According to r²SCAN, As3GeSe6 in R3, #146 has a ratio of the second-greatest to the greatest of the three principal plasma energies of 1, a share of sunlight that a flat surface absorbs of 66 %, a plasmonic quality −ε1/ε2 at 1064 nm of 0.00, a reflectance at 1064 nm of 29 % and a contrast of the reflectance between polarisations at 1064 nm of 8 points.
At the r²SCAN level, NSiTi2 in P6_3/mmc, #194 shows a ratio of the second-greatest to the greatest of the three principal plasma energies of 1, a share of sunlight that a flat surface absorbs of 42 %, a transmittance of daylight through a film 10 nm thick of 22 %, a plasmonic quality −ε1/ε2 at 532 nm of 0.00, a reflectance at 532 nm of 53 % and a contrast of the reflectance between polarisations at 532 nm of 10 points.
According to r²SCAN, Hf2NbSn in Cmcm, #63 has a ratio of the second-greatest to the greatest of the three principal plasma energies of 0.99, a share of sunlight that a flat surface absorbs of 46 %, a transmittance of daylight through a film 10 nm thick of 23 %, a plasmonic quality −ε1/ε2 at 633 nm of 0.00, a reflectance at 633 nm of 51 % and a contrast of the reflectance between polarisations at 633 nm of 4 points.
According to r²SCAN, Ga6Mg5 in Cmmm, #65 has a ratio of the second-greatest to the greatest of the three principal plasma energies of 0.74, a share of sunlight that a flat surface absorbs of 34 %, a transmittance of daylight through a film 10 nm thick of 12.7 %, a plasmonic quality −ε1/ε2 at 555 nm of 0.00, a reflectance at 555 nm of 62 % and a contrast of the reflectance between polarisations at 555 nm of 8 points.
At the r²SCAN level, MnPd2As in Fm-3m shows a ratio of the second-greatest to the greatest of the three principal plasma energies of 1, a share of sunlight that a flat surface absorbs of 46 %, a transmittance of daylight through a film 10 nm thick of 25 %, a plasmonic quality −ε1/ε2 at 633 nm of 0.00, a reflectance at 633 nm of 48 % and a contrast of the reflectance between polarisations at 633 nm of 0 points.
According to r²SCAN+rVV10, Rh2Si in Pnma, #62 has a ratio of the second-greatest to the greatest of the three principal plasma energies of 0.88, a share of sunlight that a flat surface absorbs of 39 %, a transmittance of daylight through a film 10 nm thick of 22 %, a plasmonic quality −ε1/ε2 at 633 nm of 0.15, a reflectance at 633 nm of 58 % and a contrast of the reflectance between polarisations at 633 nm of 7 points.
At the r²SCAN level, Ca2PrRh in Cmcm, #63 shows a ratio of the second-greatest to the greatest of the three principal plasma energies of 0.98, a share of sunlight that a flat surface absorbs of 43 %, a transmittance of daylight through a film 10 nm thick of 31 %, a plasmonic quality −ε1/ε2 at 633 nm of 0.11, a reflectance at 633 nm of 55 % and a contrast of the reflectance between polarisations at 633 nm of 7 points.
At the r²SCAN level, Bi3HfZr2 in Cmcm, #63 shows a ratio of the second-greatest to the greatest of the three principal plasma energies of 0.81, a share of sunlight that a flat surface absorbs of 48 %, a transmittance of daylight through a film 10 nm thick of 22 %, a plasmonic quality −ε1/ε2 at 633 nm of 0.00, a reflectance at 633 nm of 51 % and a contrast of the reflectance between polarisations at 633 nm of 8 points.
According to r²SCAN+rVV10, ErNi2P2 in I4/mmm has a ratio of the second-greatest to the greatest of the three principal plasma energies of 0.87, a share of sunlight that a flat surface absorbs of 48 %, a transmittance of daylight through a film 10 nm thick of 34 %, a plasmonic quality −ε1/ε2 at 633 nm of 0.00, a reflectance at 633 nm of 48 % and a contrast of the reflectance between polarisations at 633 nm of 14 points.
According to r²SCAN+rVV10, BiIn2 in P6_3/mmc, #194 has a ratio of the second-greatest to the greatest of the three principal plasma energies of 1, a share of sunlight that a flat surface absorbs of 21 %, a transmittance of daylight through a film 10 nm thick of 11 %, a plasmonic quality −ε1/ε2 at 1550 nm of 0.60, a reflectance at 1550 nm of 83 % and a contrast of the reflectance between polarisations at 1550 nm of 2 points.
According to r²SCAN, Au2Mg7Pt2 in I4/mmm, #139 has a ratio of the second-greatest to the greatest of the three principal plasma energies of 1, a share of sunlight that a flat surface absorbs of 23 %, a transmittance of daylight through a film 10 nm thick of 29 %, a plasmonic quality −ε1/ε2 at 633 nm of 1.10, a reflectance at 633 nm of 75 % and a contrast of the reflectance between polarisations at 633 nm of 8 points.
According to r²SCAN, Al2Ca6O in C2/m, #12 has a ratio of the second-greatest to the greatest of the three principal plasma energies of 0.42, a share of sunlight that a flat surface absorbs of 50 %, a transmittance of daylight through a film 10 nm thick of 32 %, a plasmonic quality −ε1/ε2 at 633 nm of 0.19, a reflectance at 633 nm of 57 % and a contrast of the reflectance between polarisations at 633 nm of 4 points.
At the r²SCAN level, Al3NiRu2 in Cmmm, #65 shows a ratio of the second-greatest to the greatest of the three principal plasma energies of 0.92, a share of sunlight that a flat surface absorbs of 45 %, a transmittance of daylight through a film 10 nm thick of 33 %, a plasmonic quality −ε1/ε2 at 633 nm of 0.08, a reflectance at 633 nm of 50 % and a contrast of the reflectance between polarisations at 633 nm of 7 points.
At the r²SCAN+rVV10 level, Ta4W in I4/m shows a ratio of the second-greatest to the greatest of the three principal plasma energies of 0.81, a share of sunlight that a flat surface absorbs of 35 %, a transmittance of daylight through a film 10 nm thick of 30 %, a plasmonic quality −ε1/ε2 at 1064 nm of 1.91, a reflectance at 1064 nm of 87 % and a contrast of the reflectance between polarisations at 1064 nm of 3 points.
According to r²SCAN, MnFe2Ge3 in Cmmm has a ratio of the second-greatest to the greatest of the three principal plasma energies of 0.83, a share of sunlight that a flat surface absorbs of 48 %, a transmittance of daylight through a film 200 nm thick of 0.00 %, a plasmonic quality −ε1/ε2 at 555 nm of 0.00, a reflectance at 555 nm of 52 % and a contrast of the reflectance between polarisations at 555 nm of 6 points.
At the r²SCAN level, Pd3Ag5 in Cmmm shows a ratio of the second-greatest to the greatest of the three principal plasma energies of 0.99, a share of sunlight that a flat surface absorbs of 35 %, a transmittance of daylight through a film 10 nm thick of 34 %, a plasmonic quality −ε1/ε2 at 633 nm of 0.42, a reflectance at 633 nm of 57 % and a contrast of the reflectance between polarisations at 633 nm of 2 points.
According to r²SCAN, Mn4NbTi5 in P4/mmm, #123 has a ratio of the second-greatest to the greatest of the three principal plasma energies of 1, a share of sunlight that a flat surface absorbs of 41 %, a transmittance of daylight through a film 10 nm thick of 23 %, a plasmonic quality −ε1/ε2 at 633 nm of 0.00, a reflectance at 633 nm of 52 % and a contrast of the reflectance between polarisations at 633 nm of 2 points.
According to r²SCAN, AlN4Nb3 in Pm-3m, #221 has a ratio of the second-greatest to the greatest of the three principal plasma energies of 1, a share of sunlight that a flat surface absorbs of 13 %, a transmittance of daylight through a film 10 nm thick of 48 %, a plasmonic quality −ε1/ε2 at 800 nm of 4.46, a reflectance at 800 nm of 93 % and a contrast of the reflectance between polarisations at 800 nm of 0 points.
At the r²SCAN+rVV10 level, BiHo5Pt2 in I4/mcm, #140 shows a ratio of the second-greatest to the greatest of the three principal plasma energies of 0.92, a share of sunlight that a flat surface absorbs of 47 %, a transmittance of daylight through a film 10 nm thick of 37 %, a plasmonic quality −ε1/ε2 at 633 nm of 0.19, a reflectance at 633 nm of 53 % and a contrast of the reflectance between polarisations at 633 nm of 9 points.
According to r²SCAN, CaMgSn in Pnma (remark: only rough, in a semimetal) has a ratio of the second-greatest to the greatest of the three principal plasma energies of 0.95.
According to r²SCAN, Ge4HoRh6 in P-6m2, #187 has a ratio of the second-greatest to the greatest of the three principal plasma energies of 0.85, a share of sunlight that a flat surface absorbs of 45 %, a transmittance of daylight through a film 10 nm thick of 24 %, a plasmonic quality −ε1/ε2 at 633 nm of 0.00, a reflectance at 633 nm of 55 % and a contrast of the reflectance between polarisations at 633 nm of 2 points.
At the r²SCAN level, PbPt2Te3 in P-3m1, #164 shows a ratio of the second-greatest to the greatest of the three principal plasma energies of 1, a share of sunlight that a flat surface absorbs of 42 %, a transmittance of daylight through a film 10 nm thick of 20 %, a plasmonic quality −ε1/ε2 at 633 nm of 0.00, a reflectance at 633 nm of 57 % and a contrast of the reflectance between polarisations at 633 nm of 7 points.
At the r²SCAN level, MnRhZn6 in P4/mmm, #123 shows a ratio of the second-greatest to the greatest of the three principal plasma energies of 1, a share of sunlight that a flat surface absorbs of 36 %, a transmittance of daylight through a film 200 nm thick of 0.00 %, a plasmonic quality −ε1/ε2 at 555 nm of 0.61, a reflectance at 555 nm of 64 % and a contrast of the reflectance between polarisations at 555 nm of 10 points.
According to r²SCAN, C15 HfW2 has a ratio of the second-greatest to the greatest of the three principal plasma energies of 1, a share of sunlight that a flat surface absorbs of 42 %, a transmittance of daylight through a film 200 nm thick of 0.00 %, a plasmonic quality −ε1/ε2 at 555 nm of 0.00, a reflectance at 555 nm of 58 % and a contrast of the reflectance between polarisations at 555 nm of 0 points.
At the r²SCAN level, Pd2SbTe in P-6m2, #187 shows a ratio of the second-greatest to the greatest of the three principal plasma energies of 1, a share of sunlight that a flat surface absorbs of 29 %, a transmittance of daylight through a film 10 nm thick of 31 %, a plasmonic quality −ε1/ε2 at 633 nm of 0.87, a reflectance at 633 nm of 70 % and a contrast of the reflectance between polarisations at 633 nm of 8 points.
At the r²SCAN level, Ba4Nb25O40 in P2/m, #10 shows a ratio of the second-greatest to the greatest of the three principal plasma energies of 0.79, a share of sunlight that a flat surface absorbs of 66 %, a transmittance of daylight through a film 10 nm thick of 40 %, a plasmonic quality −ε1/ε2 at 633 nm of 0.00, a reflectance at 633 nm of 37 % and a contrast of the reflectance between polarisations at 633 nm of 18 points.
At the r²SCAN+rVV10 level, Sc2Te in Pnma, #62 shows a ratio of the second-greatest to the greatest of the three principal plasma energies of 0.53 and a share of sunlight that a flat surface absorbs of 54 %.
At the r²SCAN level, CoGa5Sc in P4/mmm, #123 shows a ratio of the second-greatest to the greatest of the three principal plasma energies of 1, a share of sunlight that a flat surface absorbs of 43 %, a transmittance of daylight through a film 200 nm thick of 0.00 %, a plasmonic quality −ε1/ε2 at 555 nm of 0.00, a reflectance at 555 nm of 54 % and a contrast of the reflectance between polarisations at 555 nm of 7 points.
According to r²SCAN, Y6AlSi2 in Immm has a ratio of the second-greatest to the greatest of the three principal plasma energies of 1, a share of sunlight that a flat surface absorbs of 48 %, a transmittance of daylight through a film 10 nm thick of 27 %, a plasmonic quality −ε1/ε2 at 633 nm of 0.00, a reflectance at 633 nm of 51 % and a contrast of the reflectance between polarisations at 633 nm of 11 points.
At the r²SCAN level, Y10Sn3Te3 in P-62m shows a ratio of the second-greatest to the greatest of the three principal plasma energies of 0.69, a share of sunlight that a flat surface absorbs of 53 %, a transmittance of daylight through a film 200 nm thick of 0.00 %, a plasmonic quality −ε1/ε2 at 555 nm of 0.00, a reflectance at 555 nm of 44 % and a contrast of the reflectance between polarisations at 555 nm of 1 points.
At the r²SCAN level, AlC3Ta4 in P6_3/mmc, #194 shows a ratio of the second-greatest to the greatest of the three principal plasma energies of 1, a share of sunlight that a flat surface absorbs of 46 %, a transmittance of daylight through a film 10 nm thick of 14 %, a plasmonic quality −ε1/ε2 at 633 nm of 0.00, a reflectance at 633 nm of 56 % and a contrast of the reflectance between polarisations at 633 nm of 8 points.
According to r²SCAN, PSc4Se3 in Cmmm, #65 has a ratio of the second-greatest to the greatest of the three principal plasma energies of 0.94, a share of sunlight that a flat surface absorbs of 54 %, a transmittance of daylight through a film 10 nm thick of 69 %, a plasmonic quality −ε1/ε2 at 633 nm of 0.04, a reflectance at 633 nm of 28 % and a contrast of the reflectance between polarisations at 633 nm of 8 points.